First-principles data

We ran hybrid DFT (HSE06) on Bi on Hf's site in monoclinic HfO2 in P21/c (charge 0, spin 1/2, about C1 symmetry, nucleus: O with 2 Hf at 2.03 to 2.11 Å and 1 Bi at 2.13 Å, 2.13 Å from the atom with the most spin) (remark: this charge is never the stable one) and found that its isotropic ¹⁷O HFCC is -48.1 MHz, its axial component of the ¹⁷O hyperfine tensor, (A∥ − A_iso)/2 is -18.5 MHz, its nuclear quadrupole coupling constant of ¹⁷O is -4.06 MHz, its quadrupolar asymmetry parameter ηQ is 0.39, its N↑ − N↓ in the atom's Voronoi cell is 0.108 electrons and its s-orbital spin population in the atom's PAW sphere is 0.006 electrons.